{"formula": "Ga-Zn-O in the amorphous phase (Ga:Zn at. ratio 1:1)", "case": "13 O atoms (those within 4 Å of the defect) at an O vacancy (charge +2; the missing O was bonded to 3 Ga; nearest metals Ga at 1.8 Å, Ga at 1.8 Å, Ga at 2.3 Å, Zn at 3.3 Å and Zn at 3.4 Å)", "xc": "r²SCAN", "remark": "not checked against measurements; a learned potential made the glass; includes a lasting rearrangement of the glass; without the cell's charged background, about 0.2 eV higher per unit of positive charge", "initial-state ⟨E_B(defect) − E_B(no defect)⟩ for the O 1s level of the same atoms [eV]": 0.19}
{"formula": "In-Zn-O in the amorphous phase (In:Zn at. ratio 1:1)", "case": "12 O atoms (those within 4 Å of the defect) at an O vacancy (charge +2; the missing O was bonded to 2 In and 2 Zn; nearest metals In at 2.2 Å, Zn at 2.3 Å, Zn at 2.5 Å, In at 2.7 Å and Zn at 2.9 Å)", "xc": "r²SCAN", "remark": "not checked against measurements; a learned potential made the glass; includes a lasting rearrangement of the glass; without the cell's charged background, about 0.2 eV higher per unit of positive charge", "initial-state ⟨E_B(defect) − E_B(no defect)⟩ for the O 1s level of the same atoms [eV]": 0.10}
{"formula": "amorphous In-Ga-Zn oxide (In:Ga:Zn = 1:1:2)", "case": "11 O atoms (those within 4 Å of the defect) at an O vacancy holding one H (charge +1; as H on metal; the missing O was bonded to 2 In and 2 Zn; nearest metals Zn at 1.7 Å, In at 2.2 Å, In at 2.5 Å, Zn at 2.7 Å and Ga at 3.2 Å)", "xc": "r²SCAN", "remark": "not checked against measurements; a learned potential made the glass; without the cell's charged background, about 0.2 eV higher per unit of positive charge", "initial-state ⟨E_B(defect) − E_B(no defect)⟩ for the O 1s level of the same atoms [eV]": 0.15}
{"formula": "amorphous In-Zn oxide (In:Zn = 5:1)", "case": "102 O atoms, defect-free, quenched sample 4", "xc": "r²SCAN", "remark": "not checked against measurements; a learned potential made the glass", "average initial-state O 1s binding energy shift of the 8 atoms bonded to 2 In and 1 Zn, relative to the average over all O atoms [eV]": -0.23, "average initial-state O 1s binding energy shift of the 9 atoms bonded to 2 In and 2 Zn, relative to the average over all O atoms [eV]": -0.14, "mean initial-state 1s binding energy of the 18 O atoms bound to 3 In minus that of all O atoms [eV]": -0.20, "average initial-state O 1s binding energy shift of the 25 atoms bonded to 3 In and 1 Zn, relative to the average over all O atoms [eV]": 0.06, "mean initial-state 1s binding energy of the 40 O atoms bound to 4 In minus that of all O atoms [eV]": 0.12}
{"formula": "amorphous Ga-Zn oxide (Ga:Zn = 2:1)", "case": "12 non-hydroxyl O atoms (those within 4 Å of the defect) at interstitial H (charge -1; as a hydroxyl; nearest metals Zn at 2.3 Å, Ga at 2.4 Å, Ga at 2.5 Å, Ga at 2.7 Å and Ga at 2.8 Å)", "xc": "r²SCAN", "remark": "not checked against measurements; a learned potential made the glass; metals trap two of the electrons; includes a lasting rearrangement of the glass; without the cell's charged background, about 0.2 eV higher per unit of positive charge", "initial-state ⟨E_B(defect) − E_B(no defect)⟩ for the O 1s level of the same atoms [eV]": 0.09}
{"formula": "In-Ga-O in the amorphous phase (In:Ga at. ratio 2:1)", "case": "15 O atoms (those within 4 Å of the defect) at an O vacancy holding one H (charge +1; as H on metal; the missing O was bonded to 3 In and 1 Ga; nearest metals In at 2.2 Å, In at 2.2 Å, In at 2.2 Å, Ga at 2.3 Å and Ga at 4.0 Å)", "xc": "r²SCAN", "remark": "not checked against measurements; a learned potential made the glass; without the cell's charged background, about 0.2 eV higher per unit of positive charge", "initial-state ⟨E_B(defect) − E_B(no defect)⟩ for the O 1s level of the same atoms [eV]": 0.16}
{"formula": "amorphous In-Ga-Zn oxide (In:Ga:Zn = 2:3:1)", "case": "14 non-hydroxyl O atoms (those within 4 Å of the defect) at interstitial H (charge -1; as a hydroxyl; nearest metals Ga at 2.3 Å, Ga at 2.4 Å, In at 2.7 Å, In at 2.8 Å and In at 3.0 Å)", "xc": "r²SCAN", "remark": "not checked against measurements; a learned potential made the glass; metals trap two of the electrons, and in HSE06 such forms are almost never as stable as charge +1; includes a lasting rearrangement of the glass; without the cell's charged background, about 0.2 eV higher per unit of positive charge", "initial-state ⟨E_B(defect) − E_B(no defect)⟩ for the O 1s level of the same atoms [eV]": 0.15}
{"formula": "amorphous InGaZnO_x (In/Ga/Zn molar ratio 2/1/3)", "case": "11 non-hydroxyl O atoms (those within 4 Å of the defect) at interstitial H (charge -1; as a hydroxyl; nearest metals Zn at 2.5 Å, Zn at 2.6 Å, In at 2.8 Å, Ga at 3.0 Å and In at 3.2 Å)", "xc": "r²SCAN", "remark": "not checked against measurements; a learned potential made the glass; it may ionize in a larger cell; metals trap two of the electrons, and in HSE06 such forms are almost never as stable as charge +1; includes a lasting rearrangement of the glass; without the cell's charged background, about 0.2 eV higher per unit of positive charge", "initial-state ⟨E_B(defect) − E_B(no defect)⟩ for the O 1s level of the same atoms [eV]": 0.08}